HSE06 gives a F vacancy in tetragonal AgMgInF₆ [P4₂nm, no. 102] (Wyckoff site 4c, atomic coordinates 0.17, 0.17, 0.5) (remark: further charges may be stable) a trap level Et − Ev (+/-) of 2.44 eV and a trap depth Ec − Et (+/-) of 1.17 eV. r²SCAN+rVV10 with HSE06 band edges gives a S vacancy in orthorhombic Cs₅Nb₂S₄Cl₉ [Immm, no. 71] a no-phonon line energy for hole trapping by the defect in charge state -1 of 2.19 eV, a reorganisation energy λ for hole capture by a centre of charge -1 of 0.43 eV, a mean phonon energy ħω for hole capture at q = -1 of 36 meV, a lower limit on the Huang–Rhys factor for hole capture by a center of charge -1 of 11.9, a classical barrier for nonradiative hole capture in charge state -1 of 1.78 eV and a free-to-bound emission peak (radiative hole capture, initial q = -1) of 1.76 eV. r²SCAN predicts that a neutral O vacancy in forsterite (Mg₂SiO₄) [Pnma, no. 62] (Wyckoff 4c, x = 0.41, y = 0.25, z = 0.27, oxygen-rich) has a defect formation enthalpy ΔHf of 6.42 eV. r²SCAN+rVV10 with HSE06 band edges predicts that Mo on Ta's site in Ta2PdS6 [C2/m] (in the growth that favours it most) has an E_form at the VBM (q = +1) of 0.88 eV, an E_form at the VBM (q = 0) of 0.98 eV and an E_form at the VBM (q = -1) of 1.49 eV. r²SCAN predicts that the (0001) surface of PdAs2O6 [P-31m] (ending in half a plane of Pd over 3 O, from the bulk band edges) has an ionisation energy of 6.04 eV. r²SCAN predicts that the (10-11) surface of Ir3Se8 [R-3] (ending in 2 Se over 2 Ir) has a WF of 4.67 eV. HSE06 gives Ga vacancy in GaAl4Sb5 [Imm2] (remark: further charges may be stable) a trap level Et − Ev (-/2-) of 0.76 eV, a trap depth Ec − Et (-/2-) of 0.84 eV, a trap level Et − Ev (2-/3-) of 1.00 eV and a trap depth Ec − Et (2-/3-) of 0.60 eV. HSE06 gives interstitial H in Mg2SnSiP4 [I-4] a trap level Et − Ev (+/-) of 1.66 eV and a trap depth Ec − Et (+/-) of 0.68 eV. r²SCAN predicts that the (10-10) surface of LiYGa4 [P-6m2] (ending in Li (out of LiY) over 2 Ga and, on the other side, ending in Y (out of LiY) over 2 Ga) has an average surface energy of the two slab faces of 1.22 J/m^2 and a mean surface stress (fxx + fyy)/2 (tension positive) of 0.9 N/m. r²SCAN+rVV10 with HSE06 band edges gives the Pa self-interstitial in cubic RbPaS₃ [Pm3̄m, no. 221] (remark: further charges may be stable) a trap level Et − Ev (2+/0) of 1.69 eV and a trap depth Ec − Et (2+/0) of 0.44 eV. r²SCAN+rVV10 gives a (100) slab of monoclinic CrAsS₄ [C2/m, no. 12] (terminated by 2 S, with CrAs beneath) a Cr magnetic moment (topmost sites, within atomic spheres) of 2.46 μ_B. RPA+ on r²SCAN's orbitals gives Taᵢ migration in zinc-blende BN (charge state +2, unpaired electrons: 1) (remark: this method missed its lab check) an energy barrier for migration in three dimensions of 2.35 eV. r²SCAN gives a (100) slab of half-Heusler HfIrSb (terminated by half a plane of Ir, with HfSb beneath) a filled surface-state level above Ev of 0.64 eV, an offset of the empty surface band minimum below the bulk CBM of 0.56 eV and a direction-averaged surface stress (tensile positive) of 1.1 N/m. r²SCAN with HSE06 band edges gives Tm on Cd's site in Cd2SnSiP4 [I-4] (site 2c at 0 0.5 0.25) a N_unpaired (excluding 4f, q = +1) of 0.00, a N_unpaired (excluding 4f, q = 0) of 1 and a N_unpaired (excluding 4f, q = -1) of 0.00. r²SCAN with HSE06 band edges gives Zr on the Sc site in hexagonal delafossite CuScO₂ an emission linewidth at 300 K for hole capture by the -1 charge state of 0.53 eV. r²SCAN+rVV10 gives rhombohedral Sr₂RhGe [R3m, no. 160] a calculated E_gap of 0.00 eV. DD-RSH-CAM predicts that a H interstitial in CuAu-ordered GaAlN₂ has a trap level Et − Ev (+/-) of 3.46 eV and a trap depth Ec − Et (+/-) of 1.34 eV. r²SCAN predicts that the (101) surface of Ru2Al3 [I4/mmm] (ending in half a plane of Al over Al and Ru) has a specific surface energy of 2.71 J/m^2. HSE06 predicts that the Te self-interstitial in trigonal BaPdTeO₆ [P312, no. 149] (remark: further charges may be stable) has a trap level Et − Ev (+/0) of 2.26 eV and a trap depth Ec − Et (+/0) of 1.05 eV. HSE06 predicts that V_{Se}-mediated O_{Se} diffusion in bulk 2H-WSe₂ (charge state 0) has a ΔEm for migration in the (0 0 1) plane of 3.55 eV and an energy at the top of the highest solute-atom jump of 3.55 eV. r²SCAN+rVV10 gives hole self-trapping in tetragonal Ag₂GaAlSe₄ [I4̄, no. 82] (remark: no self-trapped carrier was found) a polaron self-trapping energy of 0.00 eV. r²SCAN with HSE06 band edges predicts that an Ag vacancy in monoclinic Ag₂HgGeS₄ [Pc, no. 7] (lattice site 2a (0.23 0.32 0.75), growth environment most favourable for its incorporation) (remark: further charges may be stable) has an E_form at the VBM (q = +1) of 0.86 eV and an E_form at the VBM (q = -1) of 1.10 eV. r²SCAN+rVV10 predicts that a neutral S vacancy in monoclinic MnSb₂S₄ (4i site at (0.01, 0, 0.17), S-rich conditions) has a ΔEf without atomic relaxation of 2.38 eV and a variation of the total magnetic moment of 0.0 μ_B. HSE06 predicts that an O vacancy adjacent to a H interstitial in hexagonal La₂O₃ [P3̄m1, no. 164] (remark: a level of v_O(-1) may be missing) has a pair binding energy (V_{O}′ + Hᵢ′ -> (V_{O}-Hᵢ)′′, > 0 is attractive) of 0.13 eV.